lanthanum on the aluminum site near the interface of a-Al2O3 on a-InGa3Zn2O8, a-InGa3Zn2O8 side, 0.4 Å from interface 1, site with 5 O nearest neighbors / TASK (remark: one site in one model; one charge is only metastable; the glass itself may hold the carrier; not converged with the cell's size) / transition level above valence band of amorphous InGa3Zn2O8 (+1/0) -0.22 eV